| formula | symmetry | system | functional | remark | aluminum-27 A-tensor principal value closest to zero [MHz] | intermediate-magnitude principal value of the ²⁷Al hyperfine tensor [MHz] | aluminum-27 A-tensor principal value with the largest magnitude [MHz] |
|---|---|---|---|---|---|---|---|
| wurtzite aluminium nitride | - | silicon substitutional on nitrogen, charge 0, spin 1/2, about C1 symmetry, nucleus: Al with 3 N at 1.85 to 1.89 Å and 1 Si at 2.26 Å, 2.26 Å from the atom with the most spin | HSE | the isotropic part lacks core polarization | 74.9 | 76.2 | 125 |
| α-aluminum(III) oxide | R$\bar{3}$c | aluminum vacancy complexed with a chlorine substitutional on oxygen, charge +1, spin 1/2, about C1 symmetry, nucleus: Al with 6 O at 1.82 to 2.01 Å, 1.88 Å from the atom with the most spin | HSE | the ground state is unsure; the isotropic part lacks core polarization | -12.0 | -16.8 | -16.9 |